Crystal; Case; Theory; Remark; Result
reaction of aqueous HF with Si(GeH3)2(SiH3)-H (a cluster model of SiGe) that breaks the Si-H bond; associative pathway, 3 additional explicit waters, etchant concentration 1 mol/L; PBE0-D3(BJ)/SMD//B3LYP-D4; "this method missed its lab check; the change with temperature is unreliable"; log10(k_Eyring/s⁻¹) per bond at 80 °C with 1 mol/L etchant -0.9
hydrolytic cleavage of the niobium–oxygen bond of the Nb2O5 model compound NbO(OH)2-ONbO(OH)2 by H3O⁺ in aqueous acid; reactants plus 3 explicit H2O, etchant conc. 1 M, hydrolysis route; LC-ωPBE-D3(BJ)/SMD//B3LYP-D4; "this method missed its lab check; the change with temperature is unreliable; rough, as its top isn't a saddle; the metal has fewer neighbors than in many solids, so may react far more easily than its film; the metal may hold too few waters; ωB97M-V's barriers on metals are below measured ones; forms with a further bridge, which can be much lower, were left out"; "log10(k_Eyring/s⁻¹) per bond at 80 °C with 1 mol/L etchant 5.3; log10(k_Eyring/s⁻¹) per bond at 160 °C with 1 mol/L etchant 4.7"
the aqueous cleavage of the Ge-Ge bond of Ge(OH)3-GeH3 (a cluster model of germanium) by HF2⁻; 3 further explicit waters, etchant at 1 mol/L, associative path; PBE0-D3(BJ)/SMD//B3LYP-D4; "this method missed its lab check; the change with temperature is unreliable; ωB97M-V's barriers for Ge and SiGe are far above those from measured etch rates"; log10(k_Eyring/s⁻¹) per bond at 80 °C with 1 mol/L etchant -8.8
aqueous Si(OH)2F-H + F⁻ reaction (Si–H scission); associative pathway, 3 additional explicit waters, etchant concentration 1 mol/L; r2SCAN-D4/SMD//B3LYP-D4; "this method missed its lab check; the change with temperature is unreliable"; log10(k_Eyring/s⁻¹) per bond at 80 °C with 1 mol/L etchant 2.9
reaction of Ge(OH)3-OH with HF in water that breaks the Ge-O bond; associative pathway, 3 additional explicit waters, etchant concentration 1 mol/L; r2SCAN-D4/SMD//B3LYP-D4; "this method missed its lab check; the change with temperature is unreliable"; log10(k_Eyring/s⁻¹) per bond at 80 °C with 1 mol/L etchant 7.1
reaction Si(GeH3)(SiH3)2-H + F⁻ (Si-H cleavage, aqueous, SiGe cluster model); associative pathway, 3 additional explicit waters, etchant concentration 1 mol/L; LC-ωPBE-D3(BJ)/SMD//B3LYP-D4; "this method missed its lab check; the change with temperature is unreliable"; log10(k_Eyring/s⁻¹) per bond at 80 °C with 1 mol/L etchant -8.9
Si(OSiH3)2(CH3)–OSiH3 + HF (aqueous Si–O cleavage, low-k organosilicate cluster model); associative pathway, 3 additional explicit waters, etchant concentration 1 mol/L; ωB97M-V/C-PCM//B3LYP-D4; "this method missed its lab check; the change with temperature is unreliable"; log10(k_Eyring/s⁻¹) per bond at 80 °C with 1 mol/L etchant -1.4
wet-etch step in which HF in water breaks the Si-N bond of the SiBN cluster model Si(NH2)3-NHBH2; associative pathway, 3 additional explicit waters, etchant concentration 1 mol/L; ωB97M-V/C-PCM//B3LYP-D4; "this method missed its lab check; the change with temperature is unreliable; probably overstates the barrier, as another protonated group would leave first; ωB97M-V's Si-N barriers are far below those from measured etch rates"; log10(k_Eyring/s⁻¹) per bond at 80 °C with 1 mol/L etchant -1.2
hydrolytic cleavage of the Si–F bond in Si(OH)2F-F in liquid water; associative reaction in pure water with 3 more waters included explicitly; PBE0-D3(BJ)/SMD//B3LYP-D4; "this method missed its lab check; the change with temperature is unreliable"; "decadic logarithm of the Eyring–Polanyi rate per bond in s⁻¹ at 80 °C in neat water 5.0; decadic logarithm of the Eyring–Polanyi rate per bond in s⁻¹ at 160 °C in neat water 4.8"
wet-etch step in which H2F3⁻(aq) cleaves the Si-Si bond of SiH3-SiH3 (cluster model of Si); associative pathway, 3 additional explicit waters, etchant concentration 1 mol/L; r2SCAN-D4/SMD//B3LYP-D4; "this method missed its lab check; the change with temperature is unreliable"; log10(k_Eyring/s⁻¹) per bond at 80 °C with 1 mol/L etchant -1.2
aqueous-phase reaction of F⁻ with the aluminum silicate model cluster Si(OH)3–OAl(OH)2(H2O) that breaks the Si–O bond; associative pathway, 3 additional explicit waters, etchant concentration 1 mol/L; ωB97M-V/C-PCM//B3LYP-D4; "this method missed its lab check; the change with temperature is unreliable; the metal has fewer neighbors than in many solids, so may react far more easily than its film; the metal may hold too few waters; forms with a further bridge, which can be much lower, were left out"; log10(k_Eyring/s⁻¹) per bond at 80 °C with 1 mol/L etchant 3.0
aqueous Si–N bond cleavage in Si(NH2)3-N(SiH3)2 (Si3N4 cluster model) by H2O with the assistance of NH3; associative pathway, 3 additional explicit waters, etchant concentration 1 mol/L; r2SCAN-D4/SMD//B3LYP-D4; "this method missed its lab check; the change with temperature is unreliable; ωB97M-V's Si-N barriers are far below those from measured etch rates"; log10(k_Eyring/s⁻¹) per bond at 80 °C with 1 mol/L etchant 3.2
Si–Si bond rupture in aqueous medium with NH3 as the etching species (silicon represented by the cluster Si(SiH3)F2–SiH3); associative pathway, 3 additional explicit waters, etchant concentration 1 mol/L; ωB97M-V/C-PCM//B3LYP-D4; "this method missed its lab check; the change with temperature is unreliable"; log10(k_Eyring/s⁻¹) per bond at 80 °C with 1 mol/L etchant -3.5
neutral Si–O bond hydrolysis in Si(OH)3–OSiH3 (SiO2 cluster model) in water; associative reaction in pure water with 4 more waters included explicitly; r2SCAN-D4/SMD//B3LYP-D4; "this method missed its lab check; the change with temperature is unreliable"; "decadic logarithm of the Eyring–Polanyi rate per bond in s⁻¹ at 80 °C in neat water 0.9; decadic logarithm of the Eyring–Polanyi rate per bond in s⁻¹ at 160 °C in neat water 1.0"
Zn-O bond cleavage in Zn(OH)(H2O)2-OSn(OH)3 (a cluster model for In, Ga, Zn or Sn oxides such as IGZO or ITO) by aqueous HF; explicit solvation by 3 further H2O, 1 mol dm⁻³ etchant, mechanism in which the metal first coordinates the new ligand; LC-ωPBE-D3(BJ)/SMD//B3LYP-D4; "this method missed its lab check; the change with temperature is unreliable; the metal has fewer neighbors than in many solids, so may react far more easily than its film; the metal may hold too few waters; ωB97M-V's barriers on metals are below measured ones; forms with a further bridge, which can be much lower, were left out"; log10(k_Eyring/s⁻¹) per bond at 80 °C with 1 mol/L etchant 6.1
aqueous-phase hydrolytic cleavage of the Si–F bond of Si(OH)2F-F with H3O⁺ as the acid; associative pathway, 3 additional explicit waters, etchant concentration 1 mol/L; PBE0-D3(BJ)/SMD//B3LYP-D4; "this method missed its lab check; the change with temperature is unreliable; probably too high, as the hydronium must stay beside the bond"; "log10(k_Eyring/s⁻¹) per bond at 80 °C with 1 mol/L etchant -2.1; log10(k_Eyring/s⁻¹) per bond at 160 °C with 1 mol/L etchant -1.5"
the aqueous cleavage of the Ga-P bond of Ga(OH)2(H2O)-PH2 (a cluster model of GaP) by water (helped by NH3); 3 further explicit waters, etchant at 1 mol/L, hydrolysis; r2SCAN-D4/SMD//B3LYP-D4; "this method missed its lab check; the change with temperature is unreliable; the metal has fewer neighbors than in many solids, so may react far more easily than its film; the metal may hold too few waters; ωB97M-V's barriers on metals are below measured ones"; log10(k_Eyring/s⁻¹) per bond at 80 °C with 1 mol/L etchant 2.4
aqueous-phase scission of the Si-O linkage by HF with H3O⁺ in the Si(CH3)(OH)2-OSiH3 cluster representing a low-κ organosilicate dielectric; 3 more waters included explicitly, 1 mol dm⁻³ etchant with its components already associated, proceeds associatively; PBE0-D3(BJ)/SMD//B3LYP-D4; "this method missed its lab check; the change with temperature is unreliable"; log10 of the per-bond transition state theory rate in s⁻¹ at 80 °C with 1 M preformed etchant complex 1.7
the aqueous cleavage of the Si-Si bond of SiH2(OH)-SiH(SiH3)2 (a cluster model of silicon) by HF2⁻; 3 further explicit waters, etchant at 1 mol/L, associative path; PBE0-D3(BJ)/SMD//B3LYP-D4; "this method missed its lab check; the change with temperature is unreliable"; log10(k_Eyring/s⁻¹) per bond at 80 °C with 1 mol/L etchant 3.0
the aqueous cleavage of the Si-O bond of Si(OH)F2-OSiH3 (a cluster model of SiO2) by HF2⁻ with NH4⁺; 3 further explicit waters, etchant at 1 mol/L, its parts already together, associative path; LC-ωPBE-D3(BJ)/SMD//B3LYP-D4; "this method missed its lab check; the change with temperature is unreliable"; log10 of the per-bond transition state theory rate in s⁻¹ at 80 °C with 1 M preformed etchant complex 5.2
aqueous cleavage of the Si-O bond of Si(OH)3-OPO(OH)2 (a cluster model of phosphosilicate glass) by HF with H3O⁺; 3 more waters included explicitly, 1 mol dm⁻³ etchant with its components already associated, proceeds associatively; LC-ωPBE-D3(BJ)/SMD//B3LYP-D4; "this method missed its lab check; the change with temperature is unreliable"; log10 of the per-bond transition state theory rate in s⁻¹ at 80 °C with 1 M preformed etchant complex 6.0
the aqueous cleavage of the Ge-O bond of Ge(OH)3-OSi(OH)3 (a cluster model of SiGe's oxide) by HF2⁻; 3 further explicit waters, etchant at 1 mol/L, associative path; LC-ωPBE-D3(BJ)/SMD//B3LYP-D4; "this method missed its lab check; the change with temperature is unreliable"; log10(k_Eyring/s⁻¹) per bond at 80 °C with 1 mol/L etchant 6.8
breaking of the Si-N bond of the SiN_x model cluster Si(NHSiH3)2(OH)-NHSiH3 by the H3PO4/H3O⁺ pair in water; 3 more waters included explicitly, 1 mol dm⁻³ etchant with its components already associated, proceeds associatively; PBE0-D3(BJ)/SMD//B3LYP-D4; "this method missed its lab check; the change with temperature is unreliable; ωB97M-V's Si-N barriers are far below those from measured etch rates"; "log10 of the per-bond transition state theory rate in s⁻¹ at 80 °C with 1 M preformed etchant complex 5.8; log10 of the per-bond transition state theory rate in s⁻¹ at 160 °C with 1 M preformed etchant complex 5.2"
the aqueous cleavage of the Ge-O bond of GeH3-OH by HCl; 3 further explicit waters, etchant at 1 mol/L, its parts already together, associative path; r2SCAN-D4/SMD//B3LYP-D4; "this method missed its lab check; the change with temperature is unreliable"; log10 of the per-bond transition state theory rate in s⁻¹ at 80 °C with 1 M preformed etchant complex 8.0
Si-O bond breaking by F⁻(aq) in SiO2 modeled as a Si(OH)3-OSi(OH)3 cluster; 1 further explicit water, etchant at 1 mol/L, associative path; LC-ωPBE-D3(BJ)/SMD//B3LYP-D4; "this method missed its lab check; the change with temperature is unreliable; with so few waters the separated reactants lie too high, so the etchant seems too reactive"; log10(k_Eyring/s⁻¹) per bond at 80 °C with 1 mol/L etchant 5.2
Si–Si bond rupture in aqueous medium with HF2⁻ as the etching species (silicon represented by the cluster Si(SiH3)2(OH)–SiH3); associative pathway, 2 additional explicit waters, etchant concentration 1 mol/L; PBE0-D3(BJ)/SMD//B3LYP-D4; "this method missed its lab check; the change with temperature is unreliable"; log10(k_Eyring/s⁻¹) per bond at 80 °C with 1 mol/L etchant -0.4
the aqueous cleavage of the Si-O bond of Si(OSiH3)(OH)2-OSiH3 (a cluster model of SiO2) by acetic acid; 3 further explicit waters, etchant at 1 mol/L, associative path; PBE0-D3(BJ)/SMD//B3LYP-D4; "this method missed its lab check; the change with temperature is unreliable"; log10(k_Eyring/s⁻¹) per bond at 80 °C with 1 mol/L etchant -0.9
Si–Ge oxidation by H2O2(aq) in SiGe modeled as the Si(SiH3)2(OH)-GeH3 cluster; stepwise oxidative pathway, 1 M etchant, 3 added explicit waters; r2SCAN-D4/SMD//B3LYP-D4; "this method missed its lab check; the change with temperature is unreliable; ωB97M-V's barriers for Ge and SiGe are far above those from measured etch rates"; log10(k_Eyring/s⁻¹) per bond at 80 °C with 1 mol/L etchant 2.0
aqueous reaction of HCl with Si(NH2)2F–NHSiH3 (a molecular model of silicon nitride) to cleave the Si–N linkage; 3 more waters included explicitly, 1 mol dm⁻³ etchant with its components already associated, proceeds associatively; PBE0-D3(BJ)/SMD//B3LYP-D4; "this method missed its lab check; the change with temperature is unreliable; probably overstates the barrier, as another protonated group would leave first; ωB97M-V's Si-N barriers are far below those from measured etch rates"; log10 of the per-bond transition state theory rate in s⁻¹ at 80 °C with 1 M preformed etchant complex -3.8
the aqueous cleavage of the Al-O bond of Al(OH)2(H2O)-OAl(OH)2(H2O) (a cluster model of Al2O3) by acid hydrolysis with H3O⁺; 3 further explicit waters, etchant at 1 mol/L, hydrolysis; DLPNO-CCSD(T)/CBS//B3LYP-D4 plus ωB97M-V/SMD solvation; "this method missed its lab check; the change with temperature is unreliable; the metal has fewer neighbors than in many solids, so may react far more easily than its film; the metal may hold too few waters; ωB97M-V's barriers on metals are below measured ones; forms with a further bridge, which can be much lower, were left out"; "log10(k_Eyring/s⁻¹) per bond at 80 °C with 1 mol/L etchant 3.9; log10(k_Eyring/s⁻¹) per bond at 160 °C with 1 mol/L etchant 5.2"
Si-O bond breaking by HF2⁻(aq) in a cluster model of hydrogen silsesquioxane (SiH2(OH)-OSiH3); associative pathway, 3 additional explicit waters, etchant concentration 1 mol/L; r2SCAN-D4/SMD//B3LYP-D4; "this method missed its lab check; the change with temperature is unreliable"; log10(k_Eyring/s⁻¹) per bond at 80 °C with 1 mol/L etchant 5.5
aqueous etch step in which HF2⁻ breaks the Si-N bond of Si(NH2)2-NH in silicon nitride modeled as the ring cluster Si(NH2)2NH(SiH2NH); associative pathway, 3 additional explicit waters, etchant concentration 1 mol/L; LC-ωPBE-D3(BJ)/SMD//B3LYP-D4; "this method missed its lab check; the change with temperature is unreliable; ωB97M-V's Si-N barriers are far below those from measured etch rates"; log10(k_Eyring/s⁻¹) per bond at 80 °C with 1 mol/L etchant 5.7